First-principles data

r2SCAN gives a tetragonal Mg4 Sc1 Y5(100) slab in P4/mmm, No. 123 (top layer ScMg$_{4}$, then 5 Y and, on the other side, top layer 5 Y, then ScMg$_{4}$) a mean surface energy of 1.02 J/m² and a mean tensile surface stress averaged over directions of 1.4 N/m.
r2SCAN predicts that the (010) surface of Sr2Pt2Ge in Fdd2 (ending in Ge over Sr and, on the other side, ending in Sr over 2 Pt) has a mean surface energy of 0.88 J/m² and a mean tensile surface stress averaged over directions of 1.1 N/m.
r2SCAN+rVV10 predicts that the (20-21) surface of hexagonal BaZrSe3 in P63/mmc (ending in Se (out of BaSe3) over BaSe (out of BaSe3) and Zr and, on the other side, ending in 2 Se (out of BaSe3) over Zr, BaSe2 (out of BaSe3) and Zr) has a mean surface energy of 0.47 J/m² and a mean tensile surface stress averaged over directions of 0.6 N/m.
r2SCAN+rVV10 gives an orthorhombic Ag1 In1 Se1 Te1(110) slab in I2$_{1}$2$_{1}$2$_{1}$, No. 24 (top layer AgInSe$_{2}$, then AgInTe$_{2}$ and, on the other side, top layer AgInTe$_{2}$, then AgInSe$_{2}$) a mean surface energy of 0.41 J/m² and a mean tensile surface stress averaged over directions of 0.6 N/m.
r2SCAN gives a tetragonal Al4 Co5 Mn1(100) slab in P4/mmm, No. 123 (top layer MnAl$_{4}$, then 5 Co and, on the other side, top layer 5 Co, then MnAl$_{4}$) a mean surface energy of 2.60 J/m² and a mean tensile surface stress averaged over directions of 2.2 N/m.
r2SCAN gives the (11-20) surface of Zn2InSbO6 in R3 (ending in O over 2 O and, on the other side, ending in 2 O over O) a mean surface energy of 1.45 J/m², a filled surface states above valence top of 0.54 eV and a mean tensile surface stress averaged over directions of 2.1 N/m.
r2SCAN predicts that an orthorhombic Al1 Ga2 La1 Pt1(011) slab in Imm2, No. 44 (top layer La, then Al and, on the other side, top layer Ga, then Ga and Pt) has a mean surface energy of 1.39 J/m² and a mean tensile surface stress averaged over directions of 1.5 N/m.
r2SCAN predicts that a cubic Bi1 Mn7 O12(100) slab in Im$\bar{3}$, No. 204 (top layer a half-occupied layer of O, then 2 O and 4 Mn and, on the other side, top layer a half-occupied layer of O, then BiMn$_{3}$O$_{4}$) has a mean surface energy of 1.23 J/m² and a mean tensile surface stress averaged over directions of 2.2 N/m.
r2SCAN predicts that the (011) surface of La3Ni3Si7 in Amm2 (ending in Si over Ni, Si, La, Si and Si and, on the other side, ending in La over Si, Ni, Si, La, Si and Ni) has a mean surface energy of 1.40 J/m² and a mean tensile surface stress averaged over directions of 1.7 N/m.
r2SCAN predicts that a cubic Co4 Mg1 Tb1(111) slab in F$\bar{4}$3m, No. 216 (top layer Tb, then 3 Co and, on the other side, top layer Co, then Mg) has a mean surface energy of 1.69 J/m² and a mean tensile surface stress averaged over directions of 2.9 N/m.
r2SCAN predicts that the (110) surface of FeGe2 in I4/mcm (ending in 2 Ge over Ge and, on the other side, ending in Ge over 2 Fe) has a mean surface energy of 1.13 J/m² and a mean tensile surface stress averaged over directions of 1.8 N/m.
r2SCAN gives a tetragonal B2 Fe1 Mn2(100) slab in P4/mbm, No. 127 (top layer Fe, then B and, on the other side, top layer B, then Mn) a mean surface energy of 3.01 J/m² and a mean tensile surface stress averaged over directions of 2.8 N/m.
r2SCAN predicts that a Heusler LuNi$_{2}$Sn(100) slab (top layer 2 Ni, then LuSn and, on the other side, top layer LuSn, then 2 Ni) has a mean surface energy of 1.65 J/m² and a mean tensile surface stress averaged over directions of 1.4 N/m.
r2SCAN predicts that an orthorhombic Ca1 Sn5 Sr2(001) slab in Cmcm, No. 63 (top layer Sn, then 2 Sr and, on the other side, top layer CaSn$_{3}$, then Sn) has a mean surface energy of 0.56 J/m² and a mean tensile surface stress averaged over directions of 0.8 N/m.
r2SCAN gives the (001) surface of Ni5InP in P4/mmm (ending in 2 Ni over P and, on the other side, ending in NiIn over 2 Ni) a mean surface energy of 1.78 J/m² and a mean tensile surface stress averaged over directions of 2.8 N/m.
r2SCAN gives an orthorhombic Sc3 Si5(101) slab in Fdd2, No. 43 (top layer a half-occupied layer of Si, then 2 Si) a mean surface energy of 1.09 J/m² and a mean tensile surface stress averaged over directions of 0.9 N/m.